## GaSeCl [No. 11]
LDA results
lowest zone-centre optic mode frequency (negative when imaginary): 59.37 1/cm

## NiAgAl2 intermetallic [No. 160]
PET-OMat-S (machine-learned potential) results
remark: without LO-TO splitting
highest phonon wavenumber at q = 0 (without LO–TO splitting): 345 1/cm

## Pt3In2Te2 (platinum indium telluride) [No. 166]
PBEsol results
formation energy: -0.29 eV/atom

## CuBiS2 (copper bismuth sulfide) [No. 62], at 4.5 GPa
r2SCAN results
computed E_g (direct): 0.999 eV
measured: CuBiS2 (Pnma) at ambient pressure: band gap = 1.65 eV (approximate value)

## ordered Hg0.25Zn0.75S0.5Se0.5 [No. 38]
GLLB-SC results
orientationally averaged effective hole mass (harmonic average): 0.292 m0

## ordered Mg0.5Cd0.5SnPAs [No. 1]
revPBE0 results
computed bandgap energy: 1.84 eV

## BaAuH3 (barium gold hydride) [No. 160]
LDA results
lowest zone-centre optic mode frequency (negative when imaginary): 83.44 1/cm

## HgPb4STe4 [No. 160]
rVV10 results
computed E_g (direct): 0.510 eV

## ScZr2ZnN (scandium zirconium zinc nitride) [No. 123]
PBEsol results
bulk modulus K: 141 GPa

## YAgO2 (yttrium silver oxide) [No. 10]
r2SCAN results
remark: without LO-TO splitting
highest phonon wavenumber at q = 0 (without LO–TO splitting): 561 1/cm

## CsKPtH2 [R3m]
SevenNet-l3i5 (machine-learned potential) results
G_Hill: 4.77 GPa
Young's modulus (Voigt–Reuss–Hill average): 12.84 GPa
elastic stiffness constant C11: 16.81 GPa
elastic stiffness constant C12: 9.05 GPa
elastic stiffness constant C13: 11.34 GPa
elastic stiffness constant C33: 38.71 GPa

## KPt2P2 (potassium platinum phosphide) [No. 139]
HISS results
volume per atom: 22.3 A^3/atom

## Zn2BeSTe2 [No. 186], (11-20)-plane biaxial strain: +3%, cell clamped out of plane
PET-OMAD-S (machine-learned potential) results
remark: without LO-TO splitting
highest phonon wavenumber at q = 0 (without LO–TO splitting): 532 1/cm

## Nb2VZn intermetallic [No. 123]
r2SCAN+rVV10 results
volume per atom: 15.7 A^3/atom

## Mg2AgGaTe4 [I-42m]
PET-OMAD-S (machine-learned potential) results
volume per atom: 31.7 A^3/atom

## Na2AgInSe2 (sodium silver indium selenide) [No. 187]
TM results
volume per atom: 22.6 A^3/atom